Relaxed structures from a DFT study of O on As's site at the coherent twin boundary on (111) in BAs (F-43m); a rotation twin

They can include metastable forms, forms that only their symmetry keeps from distorting, and reference structures, such as a clean host or a free molecule. Many lattices were held, and may come from another functional. Learned potentials proposed many of the starting structures, and made any amorphous part.

A periodic cell with the fault and a point defect at one site (143 As, 144 B and 1 O atoms, charge +1), relaxed in r2SCAN:
288
Lattice="10.1538 -5.8623 0 0 11.7246 0 0 0 33.2042" pbc="T T T"
As 8.463 -2.95 2.056
As 3.385 -0.018 2.055
As 6.772 -0.019 2.057
As 1.693 2.913 2.055
As 5.077 2.912 2.056
As 8.462 2.913 2.055
As 0.002 5.844 2.056
As 3.384 5.844 2.056
As 6.768 5.843 2.057
As 1.693 8.776 2.056
As 5.078 8.775 2.055
As 0.001 11.707 2.055
B 5.078 -0.996 2.746
B 8.466 -0.999 2.749
B 0.002 1.935 2.748
B 3.385 1.935 2.748
B 6.769 1.934 2.747
B 1.693 4.865 2.748
B 5.074 4.864 2.749
B 8.462 4.866 2.746
B 0.001 7.798 2.746
B 3.385 7.798 2.746
B 6.771 7.796 2.746
B 1.693 10.729 2.747
As 5.078 -1.001 4.819
As 8.468 -1.005 4.824
As 0.003 1.929 4.823
As 3.383 1.929 4.822
As 6.769 1.928 4.82
As 1.693 4.859 4.823
As 5.072 4.857 4.824
As 8.462 4.862 4.818
As 0.001 7.792 4.819
As 3.385 7.792 4.819
As 6.771 7.791 4.82
As 1.693 10.724 4.821
B 6.772 -1.979 5.507
B 8.463 0.949 5.507
B 1.693 0.951 5.516
B 5.076 0.952 5.513
B 0.009 3.877 5.524
B 3.377 3.877 5.524
B 6.768 3.883 5.507
B 1.693 6.813 5.509
B 5.077 6.812 5.507
B 8.464 6.814 5.512
B 0 9.747 5.51
B 3.386 9.747 5.51
As 6.771 -1.982 7.575
As 1.693 0.941 7.593
As 5.072 0.949 7.586
As 8.462 0.944 7.576
As 0.012 3.868 7.606
As 3.373 3.868 7.606
As 6.768 3.88 7.575
As 1.692 6.809 7.579
As 5.077 6.806 7.576
As 8.467 6.811 7.585
As -0.001 9.742 7.582
As 3.386 9.743 7.582
B 8.462 -2.957 8.274
B 3.379 -0.029 8.288
B 6.767 -0.028 8.268
B 1.693 2.865 8.342
B 5.078 2.905 8.274
B 8.457 2.898 8.261
B 0.002 5.83 8.273
B 3.383 5.83 8.273
B 6.772 5.835 8.268
B 1.693 8.763 8.267
B 5.082 8.76 8.261
B 0.006 11.696 8.287
As 8.449 2.89 10.346
As 5.088 8.752 10.346
As 8.462 -2.954 10.365
As 3.387 -0.046 10.387
As 6.769 -0.029 10.361
As 5.076 2.909 10.365
As 0.006 5.833 10.364
As 3.378 5.833 10.364
As 6.768 5.834 10.361
As 10.151 5.816 10.386
As 1.692 8.768 10.357
As 1.692 2.819 10.49
B 10.123 3.861 11.036
B 3.414 9.723 11.036
B 6.767 -1.979 11.055
B 8.459 0.946 11.052
B 5.077 0.957 11.051
B 0.002 3.876 11.064
B 3.381 3.876 11.064
B 6.77 3.883 11.054
B 1.691 6.819 11.057
B 5.078 6.809 11.052
B 8.461 6.819 11.05
B 1.691 0.769 11.339
O 1.686 0.516 12.8
As 3.384 -1.935 13.088
As 6.765 -1.946 13.121
As 5.098 0.963 13.113
As 8.471 0.991 13.117
As 0.004 3.937 13.121
As 3.379 3.937 13.121
As 6.772 3.917 13.121
As 10.152 3.926 13.088
As 8.439 6.826 13.113
As 1.691 6.851 13.122
As 5.065 6.854 13.117
B 1.69 -0.762 13.534
B 6.746 -3.886 13.831
B 5.071 -0.978 13.821
B 8.438 -0.954 13.835
B 6.791 1.976 13.831
B 1.691 4.903 13.841
B 5.099 4.909 13.834
B 8.466 4.885 13.821
B 0.008 7.842 13.814
B 3.373 7.843 13.814
B 9.862 -3.738 13.936
B 3.677 2.125 13.936
As 1.691 -0.87 15.757
As 6.761 -3.885 15.896
As 5.076 -0.957 15.887
As 8.458 -0.943 15.897
As 0.003 1.976 15.917
As 3.38 1.976 15.917
As 6.775 1.977 15.896
As 1.691 4.921 15.9
As 5.079 4.92 15.897
As 8.461 4.905 15.887
As 0.003 7.852 15.877
As 3.379 7.852 15.878
B 1.691 8.87 16.515
B 5.069 -2.906 16.584
B 8.435 -2.888 16.591
B 0.002 0.019 16.568
B 3.38 0.019 16.568
B 6.762 0.025 16.588
B 1.691 2.976 16.583
B 5.102 2.975 16.591
B 8.468 2.957 16.585
B -0.001 5.9 16.584
B 3.383 5.899 16.583
B 6.775 5.888 16.588
As 0.002 0.023 18.645
As 3.38 0.023 18.645
As 1.691 8.844 18.615
As 5.073 -2.907 18.655
As 8.46 -2.906 18.663
As 6.766 0.024 18.658
As 1.691 2.956 18.659
As 5.076 2.956 18.663
As 8.463 2.955 18.655
As -0.001 5.893 18.653
As 3.383 5.893 18.653
As 6.77 5.887 18.658
B 8.464 -4.863 19.343
B 3.381 -1.927 19.337
B 6.763 -1.929 19.346
B 1.691 0.999 19.341
B 5.072 0.999 19.343
B 8.46 1.002 19.346
B -0.001 3.937 19.344
B 3.383 3.937 19.344
B 6.773 3.934 19.346
B 1.691 6.881 19.325
B 5.077 6.864 19.346
B 0.001 9.797 19.337
As 8.463 -4.866 21.417
As 3.381 -1.933 21.413
As 6.768 -1.935 21.42
As 1.691 0.996 21.416
As 5.074 0.996 21.417
As 8.46 0.997 21.418
As -0.001 3.93 21.418
As 3.383 3.93 21.418
As 6.768 3.927 21.42
As 1.691 6.869 21.406
As 5.076 6.86 21.419
As 0.001 9.791 21.413
B 6.769 -3.89 22.107
B 1.691 -0.958 22.106
B 5.074 -0.959 22.105
B 8.46 -0.958 22.107
B 0 1.974 22.106
B 3.383 1.974 22.106
B 6.767 1.972 22.107
B 1.691 4.91 22.1
B 5.076 4.905 22.107
B 8.463 4.904 22.105
B -0.001 7.838 22.104
B 3.383 7.837 22.104
As 6.769 -3.895 24.179
As 1.692 -0.964 24.179
As 5.075 -0.964 24.179
As 8.461 -0.964 24.18
As 0 1.968 24.179
As 3.383 1.968 24.179
As 6.768 1.967 24.179
As 1.692 4.902 24.176
As 5.076 4.899 24.18
As 8.462 4.898 24.179
As 0 7.831 24.178
As 3.383 7.831 24.178
B 5.076 -2.919 24.869
B 8.461 -2.919 24.87
B 0 0.012 24.87
B 3.383 0.012 24.87
B 6.768 0.012 24.869
B 1.692 2.945 24.868
B 5.076 2.943 24.87
B 8.461 2.943 24.869
B -0.001 5.876 24.869
B 3.384 5.875 24.869
B 6.769 5.874 24.869
B 1.691 8.806 24.87
As 5.076 -2.926 26.965
As 8.461 -2.926 26.965
As 0 0.005 26.965
As 3.384 0.005 26.965
As 6.768 0.005 26.965
As 1.692 2.937 26.964
As 5.076 2.936 26.965
As 8.461 2.936 26.965
As 0 5.868 26.965
As 3.384 5.868 26.965
As 6.769 5.867 26.965
As 1.692 8.799 26.965
B 6.769 -3.904 27.66
B 1.692 -0.973 27.66
B 5.077 -0.973 27.66
B 8.461 -0.973 27.66
B 0 1.958 27.66
B 3.384 1.958 27.66
B 6.769 1.958 27.66
B 1.692 4.89 27.66
B 5.077 4.889 27.66
B 8.461 4.889 27.66
B 0 7.82 27.66
B 3.384 7.82 27.66
As 5.077 -0.98 29.731
As 8.462 -0.98 29.731
As 0 1.952 29.731
As 3.384 1.952 29.731
As 6.769 1.951 29.731
As 1.692 4.883 29.731
As 5.077 4.883 29.731
As 8.461 4.883 29.731
As 0 7.814 29.731
As 3.385 7.814 29.731
As 6.769 7.814 29.731
As 1.692 10.745 29.731
B 6.77 -1.958 30.421
B 1.692 0.973 30.421
B 5.077 0.973 30.421
B 8.462 0.973 30.421
B 0 3.904 30.421
B 3.385 3.904 30.421
B 6.769 3.904 30.421
B 1.692 6.836 30.421
B 5.077 6.835 30.421
B 8.461 6.835 30.421
B 0 9.767 30.421
B 3.385 9.767 30.421
As 6.77 -1.965 32.495
As 1.693 0.966 32.495
As 5.078 0.966 32.495
As 8.462 0.966 32.495
As 0 3.897 32.495
As 3.385 3.898 32.495
As 6.769 3.897 32.495
As 1.693 6.829 32.495
As 5.077 6.828 32.495
As 8.461 6.828 32.495
As 0 9.76 32.495
As 3.385 9.76 32.495
B 8.463 -2.944 33.186
B 3.385 -0.012 33.186
B 6.771 -0.013 33.187
B 1.693 2.919 33.185
B 5.077 2.919 33.186
B 8.462 2.919 33.186
B 6.769 5.85 33.186
B 0.001 5.85 33.186
B 3.385 5.85 33.186
B 1.693 8.782 33.186
B 5.078 8.781 33.186
B 0.001 11.713 33.186

A periodic cell with the fault and a point defect at one site (143 As, 144 B and 1 O atoms, charge +1), relaxed in r2SCAN:
288
Lattice="10.1538 -5.8623 0 0 11.7246 0 0 0 33.2042" pbc="T T T"
As 5.079 -2.933 2.049
As 8.462 -2.932 2.048
As 0.002 -0.001 2.048
As 3.387 -0.001 2.048
As 6.771 -0.001 2.049
As 1.694 2.93 2.048
As 5.08 2.931 2.048
As 8.464 2.93 2.049
As 0.002 5.861 2.049
As 3.387 5.861 2.049
As 6.771 5.861 2.049
As 1.695 8.791 2.048
B 6.771 -3.91 2.739
B 5.079 -0.978 2.738
B 8.464 -0.978 2.739
B 0.001 1.954 2.736
B 3.388 1.954 2.736
B 6.772 1.953 2.74
B 1.695 4.884 2.739
B 5.079 4.884 2.74
B 8.464 4.884 2.739
B 0.003 7.815 2.74
B 3.387 7.815 2.74
B 1.695 10.745 2.736
As 5.08 -0.979 4.81
As 8.463 -0.978 4.812
As 0.001 1.953 4.807
As 3.39 1.953 4.807
As 6.773 1.953 4.812
As 1.695 4.884 4.811
As 5.08 4.883 4.813
As 8.463 4.883 4.811
As 0.003 7.814 4.813
As 3.387 7.813 4.812
As 6.77 7.815 4.812
As 1.695 10.743 4.807
B 8.464 -4.888 5.498
B 3.388 -1.956 5.499
B 6.772 -1.956 5.502
B 1.695 0.975 5.485
B 5.081 0.975 5.499
B 8.465 0.976 5.505
B 0.003 3.907 5.498
B 3.386 3.906 5.5
B 6.772 3.906 5.506
B 1.695 6.838 5.505
B 5.079 6.837 5.505
B 0.003 9.77 5.5
As 1.697 0.974 7.55
As 6.769 -1.955 7.572
As 10.151 -1.953 7.571
As 5.086 0.977 7.572
As 8.465 0.977 7.577
As 3.392 3.907 7.575
As 6.773 3.906 7.577
As 1.696 6.836 7.577
As 5.078 6.835 7.577
As 8.458 6.84 7.571
As 0.003 9.763 7.574
As 3.389 9.761 7.572
B 0.005 0.001 8.238
B 3.39 -0.004 8.238
B 1.693 2.925 8.238
B 8.462 -2.932 8.262
B 6.775 -0.003 8.27
B 5.08 2.928 8.271
B 8.465 2.931 8.275
B 0.002 5.861 8.27
B 3.386 5.858 8.275
B 6.771 5.86 8.27
B 1.696 8.791 8.271
B 5.082 8.789 8.27
As 8.453 -2.927 10.354
As 3.415 -0.018 10.359
As 6.774 0 10.364
As 5.08 2.927 10.366
As 8.468 2.936 10.371
As 1.691 2.952 10.363
As 0.001 5.866 10.365
As 3.383 5.853 10.371
As 6.766 5.858 10.365
As 10.134 5.852 10.363
As 1.697 8.792 10.366
As 5.079 8.788 10.364
B 1.701 0.971 10.739
B 8.456 -4.869 11.055
B 6.767 -1.954 11.063
B 10.136 -1.959 11.055
B 5.087 0.978 11.067
B 8.464 0.982 11.066
B 3.387 3.895 11.072
B 6.771 3.906 11.067
B 1.695 6.837 11.067
B 5.073 6.833 11.066
B 0.012 9.774 11.072
B 3.387 9.76 11.067
As 6.779 -1.961 13.132
As 3.407 -1.931 13.135
As 5.067 0.944 13.135
As 8.474 1.016 13.132
As 3.313 3.778 13.136
As 0.006 3.932 13.122
As 6.764 3.901 13.134
As 1.695 6.846 13.134
As 5.049 6.807 13.132
As 8.444 6.821 13.122
As 0.076 9.896 13.135
O 2.101 0.741 13.442
B 5.108 -0.996 13.823
B 8.448 -0.953 13.835
B 1.862 -0.672 13.819
B 3.205 1.652 13.82
B 6.753 1.953 13.828
B 5.036 4.82 13.823
B 1.698 4.88 13.828
B 8.468 4.882 13.828
B 3.376 7.83 13.828
B 6.741 7.814 13.835
B 0.035 7.884 13.823
B 9.866 -3.743 13.949
As 5.08 -0.98 15.904
As 8.461 -0.966 15.903
As 1.714 -0.943 15.902
As 3.366 1.917 15.902
As 0.002 1.952 15.929
As 6.764 1.954 15.896
As 1.692 4.885 15.898
As 5.065 4.871 15.892
As 8.461 4.885 15.898
As 0.006 7.832 15.892
As 3.381 7.82 15.896
As 6.758 7.81 15.903
B 8.432 -2.915 16.598
B 3.393 -0.006 16.637
B 6.765 0.004 16.594
B 1.698 2.935 16.593
B 5.062 2.919 16.576
B 8.459 2.931 16.586
B 0.004 5.871 16.584
B 3.383 5.863 16.585
B 6.762 5.853 16.584
B 10.153 5.854 16.593
B 1.694 8.811 16.576
B 5.07 8.794 16.594
As 10.153 -5.861 18.666
As 8.457 -2.93 18.67
As 3.393 -0.006 18.689
As 6.769 0.002 18.666
As 1.69 2.93 18.666
As 5.069 2.925 18.655
As 8.459 2.931 18.659
As 0 5.867 18.659
As 3.383 5.863 18.659
As 6.765 5.858 18.659
As 1.693 8.802 18.655
As 5.074 8.792 18.666
B 3.383 3.909 19.349
B 6.764 3.904 19.346
B 10.152 3.908 19.349
B 1.692 6.845 19.346
B 6.763 -1.951 19.354
B 10.152 -1.951 19.351
B 1.693 0.975 19.356
B 5.079 0.978 19.363
B 8.462 0.978 19.351
B 5.075 6.837 19.351
B 8.457 6.838 19.351
B 3.384 9.767 19.363
As 6.768 -1.954 21.427
As 10.152 -1.953 21.424
As 1.691 0.977 21.427
As 5.079 0.979 21.431
As 8.462 0.978 21.424
As 3.383 3.908 21.422
As 6.767 3.907 21.421
As 1.692 6.842 21.421
As 5.076 6.838 21.424
As 8.459 6.839 21.424
As -0.001 9.771 21.422
As 3.384 9.767 21.431
B 10.152 -3.908 22.113
B 5.076 -0.977 22.115
B 8.461 -0.976 22.113
B 3.384 1.955 22.114
B 6.77 1.955 22.116
B 1.691 4.887 22.11
B 5.076 4.884 22.112
B 8.459 4.884 22.11
B 0 7.817 22.112
B 3.384 7.814 22.116
B 6.768 7.816 22.113
B 1.691 10.747 22.114
As 6.769 -3.908 24.184
As 1.692 -0.977 24.184
As 5.077 -0.977 24.185
As 8.461 -0.977 24.184
As -0.001 1.955 24.184
As 3.384 1.955 24.184
As 6.77 1.955 24.186
As 1.692 4.886 24.182
As 5.077 4.885 24.183
As 8.461 4.885 24.182
As 0 7.817 24.183
As 3.384 7.815 24.186
B 10.153 -5.862 24.873
B 5.077 -2.932 24.875
B 8.461 -2.931 24.874
B 3.384 0 24.874
B 6.769 0 24.875
B 1.692 2.932 24.873
B 5.077 2.931 24.874
B 8.462 2.932 24.874
B 0 5.863 24.873
B 3.384 5.861 24.874
B 6.769 5.862 24.873
B 1.692 8.793 24.874
As 5.077 -2.931 26.968
As 8.462 -2.931 26.967
As 0 0 26.967
As 3.385 0 26.967
As 6.77 0 26.968
As 1.692 2.931 26.967
As 5.077 2.931 26.968
As 8.462 2.932 26.967
As 0.001 5.862 26.967
As 3.385 5.862 26.968
As 6.77 5.862 26.967
As 1.693 8.793 26.968
B 6.77 -3.908 27.662
B 1.693 -0.977 27.662
B 5.077 -0.977 27.662
B 8.462 -0.977 27.662
B 0.001 1.954 27.661
B 3.385 1.954 27.662
B 6.77 1.954 27.662
B 1.693 4.885 27.662
B 5.078 4.885 27.662
B 8.462 4.885 27.662
B 0.001 7.816 27.662
B 3.385 7.816 27.662
As 6.77 -3.908 29.73
As 1.693 -0.977 29.73
As 5.078 -0.977 29.73
As 8.463 -0.977 29.73
As 0.001 1.954 29.73
As 3.386 1.954 29.73
As 6.77 1.954 29.73
As 1.693 4.885 29.73
As 5.078 4.885 29.73
As 8.463 4.885 29.73
As 0.001 7.816 29.73
As 3.385 7.816 29.73
B 8.463 -4.885 30.419
B 3.386 -1.954 30.419
B 6.77 -1.954 30.419
B 1.694 0.977 30.419
B 5.078 0.977 30.419
B 8.463 0.977 30.419
B 0.001 3.908 30.419
B 3.386 3.908 30.419
B 6.771 3.908 30.419
B 1.694 6.839 30.419
B 5.078 6.839 30.419
B 0.001 9.77 30.419
As 8.463 -4.886 32.491
As 3.386 -1.955 32.491
As 6.77 -1.954 32.491
As 1.694 0.977 32.491
As 5.079 0.977 32.491
As 8.463 0.977 32.491
As 0.001 3.908 32.491
As 3.386 3.908 32.491
As 6.771 3.908 32.491
As 1.694 6.838 32.491
As 5.078 6.839 32.491
As 0.002 9.77 32.491
B 5.079 -2.932 33.181
B 8.463 -2.931 33.181
B 0.002 -0.001 33.181
B 3.386 0 33.18
B 6.771 0 33.181
B 1.694 2.931 33.181
B 5.079 2.931 33.18
B 8.463 2.93 33.181
B 0.002 5.862 33.181
B 3.387 5.862 33.181
B 6.771 5.862 33.181
B 1.694 8.792 33.181

A periodic cell with the fault and a point defect at one site (143 As, 144 B and 1 O atoms, charge +1), relaxed in r2SCAN:
288
Lattice="10.1538 -5.8623 0 0 11.7246 0 0 0 33.2042" pbc="T T T"
As 0 0 2.05
As 3.385 -0.025 2.026
As 6.769 0 2.05
As 1.67 2.943 2.026
As 5.099 2.943 2.027
As 3.384 5.862 2.05
As 5.076 -2.929 2.059
As 8.464 -2.932 2.059
As 8.459 2.93 2.059
As 0.001 5.86 2.059
As 6.768 5.86 2.059
As 1.693 8.795 2.059
B 3.385 1.954 2.346
B 1.692 -0.966 2.746
B 5.077 -0.966 2.746
B 8.46 -0.976 2.749
B 0.01 1.948 2.745
B 6.76 1.947 2.746
B 1.702 4.88 2.745
B 5.067 4.88 2.746
B 8.463 4.886 2.749
B 3.385 7.814 2.749
B 6.769 -3.908 2.75
B 0 7.816 2.75
As 6.769 -3.909 4.818
As 8.447 -0.969 4.819
As 1.765 -0.901 4.819
As 5.004 -0.902 4.819
As 0.102 1.979 4.818
As 6.667 1.979 4.819
As 1.721 4.784 4.818
As 5.047 4.783 4.819
As 8.476 4.893 4.819
As 0 7.816 4.818
As 3.384 7.799 4.819
O 3.383 1.955 5.251
B 8.515 -4.877 5.512
B 6.735 -1.912 5.512
B 10.143 -1.948 5.51
B 8.408 0.986 5.512
B 1.958 1.131 5.537
B 4.813 1.129 5.538
B 3.384 3.599 5.537
B 6.78 3.914 5.51
B 1.712 6.788 5.512
B 5.057 6.788 5.512
B 0.035 9.813 5.512
B 3.385 9.758 5.51
As 8.472 -4.88 7.578
As 3.384 -1.954 7.584
As 6.76 -1.948 7.578
As 1.722 0.994 7.603
As 5.046 0.994 7.603
As 8.451 0.982 7.578
As 0 3.908 7.584
As 3.384 3.873 7.603
As 6.769 3.908 7.584
As 1.693 6.828 7.578
As 5.076 6.828 7.578
As 0.009 9.776 7.578
B 8.459 -2.926 8.268
B 0.011 0.006 8.259
B 3.384 -0.005 8.307
B 6.758 0.006 8.259
B 10.148 -0.001 8.268
B 1.689 2.933 8.307
B 5.081 2.933 8.307
B 8.464 2.936 8.268
B 3.385 5.849 8.259
B 6.775 5.862 8.268
B 1.696 8.788 8.268
B 5.073 8.788 8.268
As 8.46 -2.929 10.364
As 0.007 0.004 10.361
As 3.385 -0.003 10.388
As 6.763 0.004 10.361
As 10.151 0 10.364
As 1.69 2.933 10.388
As 5.08 2.932 10.388
As 8.463 2.934 10.364
As 3.385 5.854 10.361
As 6.772 5.862 10.364
As 1.694 8.79 10.364
As 5.076 8.79 10.364
B 8.464 -4.884 11.056
B 6.766 -1.953 11.056
B 10.149 -1.952 11.066
B 1.692 0.977 11.072
B 5.077 0.977 11.072
B 8.459 0.978 11.056
B 3.384 3.908 11.072
B 6.774 3.911 11.066
B 1.692 6.836 11.056
B 5.077 6.836 11.056
B 0.002 9.772 11.056
B 3.384 9.765 11.066
As 8.463 -4.885 13.127
As 6.768 -1.953 13.128
As 10.151 -1.953 13.134
As 1.691 0.976 13.138
As 5.078 0.976 13.138
As 8.46 0.977 13.127
As 3.385 3.909 13.138
As 6.772 3.91 13.134
As 1.693 6.838 13.128
As 5.077 6.838 13.128
As 0.001 9.771 13.128
As 3.385 9.767 13.134
B 6.769 -3.908 13.815
B 10.152 -3.908 13.821
B 5.077 -0.979 13.821
B 8.459 -0.976 13.819
B 3.384 1.954 13.823
B 6.77 1.955 13.821
B 1.691 4.886 13.821
B 5.078 4.886 13.821
B 8.464 4.886 13.819
B 0 7.816 13.815
B 3.384 7.813 13.819
B 1.692 10.746 13.821
As 6.769 -3.909 15.889
As 5.077 -0.978 15.893
As 8.46 -0.977 15.891
As -0.001 1.954 15.892
As 3.385 1.954 15.894
As 6.77 1.954 15.892
As 1.691 4.885 15.893
As 5.078 4.885 15.893
As 8.463 4.886 15.891
As 0 7.816 15.889
As 3.385 7.814 15.891
As 1.692 10.746 15.893
B 8.461 -2.931 16.58
B 0 0 16.581
B 3.384 -0.001 16.581
B 6.769 0 16.581
B 10.153 0 16.58
B 1.692 2.931 16.581
B 5.077 2.931 16.581
B 8.462 2.931 16.58
B 3.384 5.861 16.581
B 6.77 5.862 16.58
B 1.692 8.792 16.58
B 5.077 8.792 16.58
As 5.077 -2.932 18.652
As 8.461 -2.931 18.652
As 0 0 18.653
As 3.385 -0.001 18.653
As 6.769 0 18.653
As 1.692 2.931 18.653
As 5.077 2.931 18.653
As 8.462 2.931 18.652
As -0.001 5.862 18.652
As 3.385 5.861 18.653
As 6.77 5.862 18.652
As 1.692 8.792 18.652
B 8.461 -4.886 19.342
B 6.769 -1.955 19.341
B 1.692 0.977 19.342
B 5.077 0.977 19.342
B 8.461 0.977 19.341
B -0.001 3.908 19.341
B 3.384 3.908 19.342
B 6.769 3.908 19.341
B 1.692 6.839 19.341
B 5.077 6.839 19.342
B 0 9.77 19.341
B 3.384 9.769 19.341
As 8.461 -4.886 21.413
As 3.384 -1.955 21.413
As 6.769 -1.955 21.413
As 1.692 0.976 21.414
As 5.077 0.976 21.414
As 8.461 0.977 21.413
As 0 3.908 21.413
As 3.384 3.908 21.414
As 6.769 3.908 21.413
As 1.692 6.839 21.413
As 5.077 6.839 21.413
As 0 9.77 21.413
B 6.769 -3.909 22.103
B 1.692 -0.978 22.103
B 5.077 -0.978 22.103
B 8.461 -0.978 22.103
B 0 1.954 22.103
B 3.384 1.953 22.103
B 6.769 1.954 22.103
B 1.692 4.885 22.103
B 5.077 4.885 22.103
B 8.461 4.885 22.103
B 0 7.816 22.103
B 3.384 7.815 22.103
As 6.769 -3.909 24.173
As 1.692 -0.978 24.173
As 5.077 -0.978 24.173
As 8.461 -0.977 24.173
As 0 1.954 24.174
As 3.385 1.954 24.174
As 6.769 1.954 24.174
As 1.692 4.885 24.173
As 5.077 4.885 24.173
As 8.462 4.885 24.173
As 0 7.816 24.173
As 3.385 7.815 24.173
B 8.461 -2.931 24.864
B 0 -0.001 24.864
B 3.384 -0.001 24.864
B 6.769 -0.001 24.864
B 1.692 2.931 24.864
B 5.077 2.931 24.864
B 8.462 2.931 24.864
B -0.001 5.862 24.864
B 3.384 5.862 24.864
B 6.77 5.862 24.864
B 1.692 8.792 24.864
B 5.077 8.792 24.864
As 8.46 -2.931 26.958
As 0 -0.001 26.958
As 3.384 -0.002 26.958
As 6.769 -0.001 26.958
As 10.153 0 26.957
As 1.691 2.931 26.958
As 5.077 2.931 26.958
As 8.462 2.931 26.958
As 3.384 5.862 26.958
As 6.77 5.862 26.958
As 1.692 8.792 26.957
As 5.077 8.792 26.958
B 6.769 -3.909 27.655
B 10.152 -3.909 27.652
B 5.077 -0.979 27.652
B 8.461 -0.978 27.654
B 3.384 1.953 27.651
B 6.771 1.954 27.652
B 1.691 4.886 27.652
B 5.078 4.886 27.652
B 8.461 4.885 27.654
B 0 7.816 27.655
B 3.385 7.816 27.654
B 1.692 10.745 27.652
As 6.769 -3.909 29.724
As 10.15 -3.908 29.72
As 5.078 -0.981 29.72
As 8.46 -0.977 29.723
As 3.384 1.953 29.719
As 6.772 1.954 29.72
As 1.69 4.887 29.72
As 5.079 4.887 29.72
As 8.463 4.886 29.723
As 0 7.816 29.724
As 3.384 7.814 29.723
As 1.691 10.744 29.72
B 6.77 -1.956 30.417
B 1.689 0.975 30.4
B 5.08 0.975 30.4
B 8.463 0.976 30.417
B -0.001 3.908 30.408
B 3.385 3.911 30.401
B 6.769 3.908 30.409
B 1.692 6.84 30.417
B 5.077 6.84 30.417
B 8.46 6.839 30.417
B -0.001 9.769 30.417
B 3.384 9.769 30.408
As 6.77 -1.956 32.491
As 10.145 -1.95 32.482
As 1.685 0.972 32.47
As 5.084 0.972 32.47
As 8.463 0.976 32.491
As 3.384 3.916 32.47
As 6.778 3.913 32.482
As 10.153 3.906 32.491
As 1.691 6.84 32.491
As 5.077 6.84 32.491
As 8.46 6.839 32.491
As 3.384 9.76 32.482
B 3.385 0.002 33.132
B 1.694 2.93 33.132
B 5.075 2.929 33.132
B 5.078 -2.93 33.187
B 8.462 -2.934 33.187
B 6.771 -0.002 33.181
B 8.46 2.929 33.187
B 0.002 5.862 33.187
B 3.385 5.864 33.181
B 6.767 5.862 33.187
B 10.152 5.861 33.181
B 1.691 8.795 33.187
